Calculated properties

SrYPt2 (space group Pmmn, No. 59)
functional: r2SCAN meta-GGA
net spin moment: 0.00 μ_B/atom

Zn3TeO4F4 (space group P2/c, No. 13)
functional: r2SCAN+rVV10
average volume per atom: 11.1 Å³/atom

Sr2MgFeSi4O12 (space group I4)
functional: r2SCAN meta-GGA
average volume per atom: 13.5 Å³/atom

Ac2Zn2O5 (space group Pnma)
functional: r2SCAN+U
bulk elastic modulus: 133 GPa